Simulation summary

bilayer with MoₓW₁₋ₓTe₂ (x = 0.75) on top of PtSTe | r2SCAN+rVV10 | binding energy: 15.8 meV/Å² | spacing: 3.90 Å | interface dipole: -0.0530 eV
bilayer with antimonene on top of MoSi₂N₄ | r2SCAN+rVV10 | binding energy: 14.3 meV/Å² | spacing: 3.67 Å | interface dipole: 0.167 eV